Simulation summary

| compound | symmetry | system | functional | remark | result |
|---|---|---|---|---|---|
| ZrTi2C3 | I4/mmm | (110) surface, 6.7 Å film | HSE06 | doubtful: it includes the strain energy of another functional's geometry | surface energy 1.65 J/m² |
| W3MoSe6Te2 | Imm2, No. 44 | - | LDA | - | calculated widest gap near the Fermi level 0.862 eV; calculated gap between filled and empty levels 0.862 eV |
| Sr2PdIn2Sn4 | I4/mmm, No. 139 | substitutional Ba on the Sr site, 1 out of 8 | rev-vdW-DF2 | - | density of states within about 0.4 eV of the Fermi level 0.502 states/eV per atom |
| HfZr3Co4 | Pmmm | neutral Hf vacancy, 32-atom cell, from the pure elements | N12 | doubtful: it includes the strain energy of another functional's geometry | formation energy 1.55 eV |